Calculated properties

HSE06 ΔSCF on r2SCAN geometries run on indium zinc oxide (amorphous, 1 In per 3 Zn), Zn atom (neighbours O at 1.95, 1.99, 2.03 and 2.05 Å; nearest metal Zn at 2.94 Å; 2.12 Å from the defect) at an O vacancy (charge +2; the missing O was bonded to 1 In and 4 Zn; nearest metals Zn at 2.0 Å, Zn at 2.1 Å, Zn at 2.3 Å, In at 2.4 Å and Zn at 3.0 Å) (remark: not checked against measurements; a learned potential made the glass; includes a lasting rearrangement of the glass; without the cell's charged background, about 0.2 eV higher per unit of positive charge) finished: Zn 2p core-level shift (CLS) from the mean Zn binding energy in the pristine film = 0.38 eV
LAK ΔSCF on r2SCAN geometries run on gallium zinc oxide (amorphous, 1 Ga per 5 Zn), Zn atom (neighbours O at 1.92, 2.00 and 2.09 Å; H at 1.67 Å; nearest metal Zn at 2.87 Å; 1.67 Å from the defect) at an O vacancy holding two H (charge +2; as one H on metal and a hydroxyl; the missing O was bonded to 4 Zn; nearest metals Zn at 1.9 Å, Zn at 1.9 Å, Zn at 2.3 Å, Zn at 2.9 Å and Zn at 3.1 Å) (remark: not checked against measurements; a learned potential made the glass; without the cell's charged background, about 0.2 eV higher per unit of positive charge) finished: Zn 2p core-level shift (CLS) from the mean Zn binding energy in the pristine film = 0.98 eV
LAK ΔSCF on r2SCAN geometries run on indium zinc oxide (amorphous, 2 In per 1 Zn), nearest metal to an H on metal at an O vacancy holding one H (charge -1; with two electrons trapped on metals) (remark: not checked against measurements; a learned potential made the glass; without the cell's charged background, about 0.2 eV higher per unit of positive charge; most sites may ionize in a larger cell; some sites aren't minima in HSE06; some sites include a lasting rearrangement of the glass; most sites are probably less stable than at charge +1) finished: lower end of the range of Zn 2p binding-energy shifts ΔE_b at 8 Zn sites (zero at the Zn mean of the film without defects) = -0.07 eV, ΔBE(Zn 2p) relative to the Zn mean in the defect-free film (max of 8 Zn sites) = 0.36 eV
r2SCAN ΔSCF on HSE06 geometries run on bilayer of a-Al2O3 on top of a-InGaZn4O7, Zn atom (bonded to 3 O at 1.97 to 2.11 Å and 1 N at 2.05 Å; bonded to the added N; 0.4 Å into the amorphous InGaZn4O7 from the interface) at an O vacancy with 2 N in place of 2 O beside it (charge +3; spin moment 1 μB; 0.8 Å into the amorphous Al2O3 from the interface) in a stack (remark: atoms' shifts narrowly missed their lab check; one small model of the interface; the mean of any spin-split line; includes a wider rearrangement of the stack; atoms move off their sites) finished: Zn 2p core-level shift (CLS) referenced to the same atom in the defect-free cell = 0.80 eV
r2SCAN ΔSCF run on amorphous indium gallium zinc oxide with an atomic ratio of In:Ga:Zn = 1:3:2, Zn atom (with a share of the trapped electrons; neighbours O at 1.94 and 1.97 Å; nearest metal Ga at 2.49 Å; 1.16 Å from the defect) at an O vacancy with one H 3.6 Å away (charge -1; as H on metal; the missing O was bonded to 1 Ga and 3 Zn; the metals nearest to the vacant site are Zn at 1.2 Å, Ga at 1.6 Å, Zn at 2.4 Å, Ga at 3.0 Å and Ga at 3.5 Å) (remark: not checked against measurements; a learned potential made the glass; metals trap two of the electrons, and in HSE06 such forms are almost never as stable as charge +1; without the cell's charged background, about 0.2 eV higher per unit of positive charge) finished: Zn 2p core-level shift (CLS) from the mean Zn binding energy in the pristine film = 0.33 eV
HSE06 ΔSCF on r2SCAN geometries run on indium zinc oxide (amorphous, 1 In per 2 Zn), Zn atom (neighbours O at 1.92, 1.97, 2.20 and 2.48 Å; H at 1.66 Å; nearest metal Zn at 2.75 Å; 1.66 Å from the defect) at an O vacancy holding one H (charge +1; as H on metal; the missing O was bonded to 5 Zn; nearest metals Zn at 1.9 Å, Zn at 2.0 Å, Zn at 2.1 Å, Zn at 2.4 Å and Zn at 2.5 Å) (remark: not checked against measurements; a learned potential made the glass; without the cell's charged background, about 0.2 eV higher per unit of positive charge) finished: Zn 2p core-level shift (CLS) from the mean Zn binding energy in the pristine film = 0.25 eV
LAK ΔSCF on r2SCAN geometries run on amorphous In-Ga-Zn oxide (In:Ga:Zn = 3:1:1), Zn atom (neighbours O at 1.96, 1.99 and 2.04 Å; H at 1.60 Å; nearest metal In at 3.06 Å; 1.6 Å from the defect) at an O vacancy holding one H (charge -1; as H on metal; the missing O was bonded to 2 In and 2 Zn; nearest metals Zn at 1.7 Å, In at 2.2 Å, Zn at 2.3 Å, In at 2.6 Å and Zn at 3.7 Å) (remark: not checked against measurements; a learned potential made the glass; it may ionize in a larger cell; metals trap two of the electrons, and in HSE06 such forms are almost never as stable as charge +1; without the cell's charged background, about 0.2 eV higher per unit of positive charge) finished: Zn 2p core-level shift (CLS) from the mean Zn binding energy in the pristine film = -0.30 eV
r2SCAN ΔSCF run on gallium zinc oxide (amorphous, 1 Ga per 2 Zn), Zn atom (neighbours O at 1.85, 1.87 and 2.02 Å; nearest metal Zn at 2.80 Å; 2.31 Å from the defect) at an O vacancy (charge +2; the missing O was bonded to 1 Ga and 3 Zn; nearest metals Ga at 2.1 Å, Zn at 2.3 Å, Zn at 2.4 Å, Zn at 2.5 Å and Zn at 3.2 Å) (remark: not checked against measurements; a learned potential made the glass; without the cell's charged background, about 0.2 eV higher per unit of positive charge) finished: Zn 2p core-level shift (CLS) from the mean Zn binding energy in the pristine film = 0.77 eV
HSE06 ΔSCF run on bilayer of a-HfO2 on top of a-In3GaZn2O8, Zn atom (bonded to 3 O at 1.85 to 1.94 Å; 2.1 Å from the defect's centre; 1.5 Å into the amorphous In3GaZn2O8 from the interface) at an O vacancy (charge +2; 0.5 Å into the amorphous In3GaZn2O8 from the interface) in a stack (remark: atoms' shifts narrowly missed their lab check; one small model of the interface; includes a wider rearrangement of the stack) finished: ΔBE(Zn 2p) vs. the interior mean of defect-free amorphous In3GaZn2O8 = 1.28 eV
LAK ΔSCF on r2SCAN geometries run on amorphous indium gallium zinc oxide with an atomic ratio of In:Ga:Zn = 1:3:6, Zn atom (with a share of the trapped electrons; neighbours O at 1.94, 1.96 and 2.09 Å; nearest metal Ga at 2.43 Å; 4.21 Å from the defect) at interstitial H (charge -1; as a hydroxyl; nearest metals Ga at 2.5 Å, Zn at 2.5 Å, In at 3.0 Å, In at 3.0 Å and Ga at 3.0 Å) (remark: not checked against measurements; a learned potential made the glass; it may ionize in a larger cell; metals trap two of the electrons, and in HSE06 such forms are almost never as stable as charge +1; without the cell's charged background, about 0.2 eV higher per unit of positive charge) finished: Zn 2p core-level shift (CLS) from the mean Zn binding energy in the pristine film = -0.53 eV
HSE06 ΔSCF on r2SCAN geometries run on amorphous indium gallium zinc oxide with an atomic ratio of In:Ga:Zn = 2:1:2, Zn atom (neighbours O at 1.90, 1.96, 2.03 and 2.08 Å; nearest metal Zn at 2.68 Å; 3.79 Å from the defect) at interstitial H (charge +1; as a hydroxyl; nearest metals Zn at 2.4 Å, Zn at 2.5 Å, Zn at 2.5 Å, In at 2.6 Å and In at 3.0 Å) (remark: not checked against measurements; a learned potential made the glass; includes a lasting rearrangement of the glass; without the cell's charged background, about 0.2 eV higher per unit of positive charge) finished: Zn 2p core-level shift (CLS) from the mean Zn binding energy in the pristine film = -0.12 eV
HSE06 ΔSCF on r2SCAN geometries run on amorphous InGaZnO4 cooled from the melt at 3 K/ps, metal atom (of those within 4 Å) whose 1s level changes most at interstitial H (charge +1) (remark: not checked against measurements; a learned potential made the glass; without the cell's charged background, about 0.2 eV higher per unit of positive charge; most sites include a lasting rearrangement of the glass) finished: average Zn 2p binding energy shift for 7 sites occupied by Zn, with respect to the Zn average in the defect-free film = 0.22 eV, lower end of the range of Zn 2p binding-energy shifts ΔE_b at 7 Zn sites (zero at the Zn mean of the film without defects) = -0.21 eV, ΔBE(Zn 2p) relative to the Zn mean in the defect-free film (max of 7 Zn sites) = 0.73 eV
HSE06 ΔSCF on r2SCAN geometries run on amorphous indium gallium zinc oxide with an atomic ratio of In:Ga:Zn = 3:1:2, Zn atom (neighbours O at 1.96, 1.98 and 2.00 Å; H at 1.64 Å; nearest metal Zn at 3.05 Å; 1.64 Å from the defect) at interstitial H (charge -1; as H on metal; nearest metals Zn at 1.6 Å, Zn at 1.8 Å, Zn at 3.0 Å, Zn at 3.6 Å and Ga at 3.7 Å) (remark: not checked against measurements; a learned potential made the glass; usually not the lowest form at this charge; includes a lasting rearrangement of the glass; without the cell's charged background, about 0.2 eV higher per unit of positive charge) finished: Zn 2p core-level shift (CLS) from the mean Zn binding energy in the pristine film = 0.07 eV
LAK ΔSCF on r2SCAN geometries run on amorphous indium gallium zinc oxide with an atomic ratio of In:Ga:Zn = 4:1:1, Zn atom (neighbours O at 2.00, 2.04, 2.10, 2.18 and 2.20 Å; nearest metal In at 3.09 Å), sample 6, generated by quenching, no defect introduced (remark: not checked against measurements; a learned potential made the glass) finished: Zn 2p core-level shift (CLS) from the mean Zn binding energy in the pristine film = -0.16 eV
r2SCAN ΔSCF on HSE06 geometries run on bilayer of a-Al2O3 on top of a-InGaZnO4, Zn atom (bonded to 3 O at 1.83 to 2.08 Å and 1 N at 2.02 Å; bonded to the added N; 0.2 Å into the amorphous InGaZnO4 from the interface) at N on O's site with added H (charge 0; 0.7 Å into the amorphous InGaZnO4 from the interface) in a stack (remark: atoms' shifts narrowly missed their lab check; one small model of the interface; includes a wider rearrangement of the stack) finished: ΔBE(Zn 2p) vs. the interior mean of defect-free amorphous InGaZnO4 = 0.12 eV
r2SCAN ΔSCF run on gallium zinc oxide (amorphous, 1 Ga per 1 Zn), Zn atom (neighbours O at 1.91, 2.07, 2.21 and 2.24 Å; H at 1.68 Å; nearest metal Zn at 2.64 Å; 1.68 Å from the defect) at interstitial H (charge -1; as H on metal; nearest metals Zn at 1.7 Å, Zn at 1.7 Å, Ga at 2.6 Å, Ga at 3.0 Å and Zn at 3.4 Å) (remark: not checked against measurements; a learned potential made the glass; the structure isn't a minimum in HSE06; usually not the lowest form at this charge; without the cell's charged background, about 0.2 eV higher per unit of positive charge) finished: Zn 2p core-level shift (CLS) from the mean Zn binding energy in the pristine film = 0.19 eV